formula	case	functional	remark	result
fluorine interstitial defect in a-In-Ga-O, In/Ga = 3/1	mean over 3 sites with 2 In + 1 Ga around the defect's anion	HSE	a learned potential made the glass; not checked against measurements; a lower hop is often missed; one hop doesn't show how mobile it is	lowest single-hop migration barrier of F, charge -1 0.72 eV
O vacancy in amorphous In–Ga–Zn–O with a cation ratio In:Ga:Zn of 3:2:1	mean over 4 sampled sites, local environment of O: 1 In + 2 Ga	HSE	a learned potential made the glass; not checked against measurements	lowest single-hop barrier, charge +2, vacancy moving 0.95 eV